crystal, space group, method, result
Rb2LiGaBr6, Fm-3m, r²SCAN+rVV10, formation energy from the elements -1.51 eV per atom
CsSr2GdTe4, I4/mmm, r²SCAN+rVV10, mean atomic volume 38.5 Å3/atom